First-principles data

Task: estimate the r²SCAN + Boltzmann transport with a constant relaxation time result for La4C2Cl5 [Immm] (r2SCAN structure, axes a < b < c) (remark: this method missed its lab check on Hall coefficients for a constant mean free path; without dispersion, so weakly bound layers or chains may lie too far apart; a component's sign depends on the scattering that is assumed; may not be converged; so anisotropic that a polycrystal's value can lie far from the mean; numerically unsure, as it hardly conducts in one direction).
Answer: ordinary Hall effect (OHE) coefficient in a weak a-axis magnetic field at 295 K (negative for electrons) -35.3 ×10⁻¹⁰ m³/C, ordinary R_H (B ∥ b, B → 0, 295 K) -21.5 ×10⁻¹⁰ m³/C, low-field ordinary Hall coeff. (295 K, B ∥ c, n-type negative) -20.3 ×10⁻¹⁰ m³/C and direction-averaged ordinary low-field Hall coefficient R_H at 295 K (negative for electrons) -25.7 ×10⁻¹⁰ m³/C

Task: estimate the ωB97X-D3(BJ) result for the gas-phase abstraction Rh(EtCp)(chd) + H → Rh(cyclo[C(CH2CH2)CHCHCHCH])(chd) + H2 (chd: 1,3-cyclohexadiene).
Answer: Δ‡S at 298 K and 1 bar (doublet PES, referenced to separated reactants) -95.9 J/(mol K) and ZPE contribution to ΔH‡ relative to the separated reactants on the doublet surface -6.6 kJ mol⁻¹